Simulation summary

crystal & space group & system & method & remark & γ (relative to bulk and molecular H₂) [J/m2] \\
\hline
2H-Si₀.₅Ge₀.₅ & - & (10-10) slab, 13.6 Å layer with hydrogen surface passivation & optB88-vdW & doubtful: it includes the strain energy of another functional's geometry & 0.366 \\
4H-Ge & P63/mmc & (10-10) surface, 6.9 Å film, hydrogen-capped & r2SCAN+D3(BJ) & doubtful: it includes the strain energy of another functional's geometry & 0.402 \\
4H-SiC & P63mc & (10-10) surface, 5.3 Å film, hydrogen-capped & PBE+D4 & doubtful: it includes the strain energy of another functional's geometry & 0.223 \\